CHGNet 0.3.0 (machine-learned potential) gives the (10-10) surface plane of trigonal PtTe2 (P-3m1) (t_film = 14.0 Å) an E_surf of 0.36 J m-2.
DFT (PBEsol) gives the (101) surface plane of tetragonal BaCr2As2 (I4/mmm) (t_film = 7.6 Å) (remark: not the ground state) an E_surf of 1.06 J m-2.
DFT (PBE) predicts that the (100) surface plane of orthorhombic TaNbO5 (Pmn2_1) (t_film = 5.8 Å) (remark: doubtful: it includes the strain energy of another functional's geometry) has an E_surf of 0.64 J m-2.
WC gives the (001) surface plane of tetragonal Cd (I4/mmm) (t_film = 10.1 Å) (remark: doubtful: it includes the strain energy of another functional's geometry) an E_surf of 0.94 J m-2. In experiments on Cd (phase not stated), the mean surface energy is 0.675 J/m² (563 to 573 K).
DFT (r2SCAN) predicts that the (110) surface plane of face-centered cubic Au (t_film = 22.9 Å) has an E_surf of 1.13 J m-2. Experiment gives Au (Fm-3m) a mean surface energy of 1.4 J/m² (solid-vapor).
DFT (PBE) gives the (10-10) surface plane of trigonal Cs2ZrF6 (P-3m1) (t_film = 21.4 Å) (remark: doubtful: it includes the strain energy of another functional's geometry) an E_surf of 0.08 J m-2.
DFT (LDA) gives the (110) surface plane of zinc-blende AlAs (t_film = 14.2 Å) (remark: doubtful: it includes the strain energy of another functional's geometry) an E_surf of 0.90 J m-2.
DFT (PBEsol) gives the (001) surface plane of rock-salt YSb (t_film = 6.1 Å) an E_surf of 0.63 J m-2.